DFT results

monoclinic Ir2SnSr2 (No. 15), element: Sn by r²SCAN+rVV10 => range of the isomer shifts of ¹¹⁹Sn's sites 0.00 mm/s, quadrupole splitting of ¹¹⁹Sn 1.26 mm/s